Ge_P-doped InAlP₂ (P-4m2) at 3.12% site fraction, 6.8×10²⁰ Ge/cm³ (non-SOC calculation, ordered alloy host at its undoped r2SCAN lattice constants, periodic neutral impurity array) was studied in LAK on r²SCAN geometries (remark: not checked against measurements), where its height of the conduction valley at 0.21 of the Γ-to-Z distance above the conduction band minimum in the pristine host equals 0.137 eV, its doping-induced change in the energy of the electron valley at 0.21 along the Γ→Z line above the conduction band edge equals -0.001 eV, its R electron valley energy relative to the conduction band bottom in the undoped host equals 0.323 eV and its shift on doping of the R conduction valley relative to the conduction band minimum equals -0.002 eV.